DFT results

GGA-PBEsol run on PbZr₃Hf₂ (space group #187), Ti on the Zr site (Ti_Zr) (next to 6 Hf and 6 Zr), x_Ti = 16.7% finished: density of states within about 0.4 eV of the Fermi level = 0.944 states/eV per atom
PBE+D3(BJ) run on Ga₂InAl₅Se₈, 2D sheet (remark: doubtful) finished: hole mass (harmonic mean over directions) = 3.643 m_e
r²SCAN run on FeZr₂ (space group #140), (101) surface, 10.4 Å thick film finished: work function = 3.79 eV
GGA-PBEsol run on Ba₂Si₃Ge (space group #44), (010) surface, 7.1 Å thick film finished: density of states within about 0.2 eV of the Fermi level = 0.452 states/eV per atom
GGA-PBEsol run on Ag3Li3Ga2 (space group P-6m2) finished: lattice constant a = 5.664 Å, lattice constant c = 4.478 Å
GGA-PBEsol run on CaSrH₄, thin (010)-oriented layer, about 14 Å thick, orientation given in the ordered crystal's axes, with bromine in place of the outermost hydrogen finished: electron affinity = 2.80 eV
SevenNet-0 (machine-learned potential) run on germanium(II) telluride (space group #194), (10-10) surface, 14.7 Å thick film finished: surface energy = 0.21 J/m²
GGA-PBE run on Si₂GeC (space group #186) finished: density = 3.774 g/cm³, mean distance to the nearest neighbour = 2.050 Å, lattice constant a = 3.471 Å, lattice constant c = 11.88 Å, mean distance from C to its 4 nearest neighbours = 2.034 Å, mean distance from Ge to its 4 nearest neighbours = 2.313 Å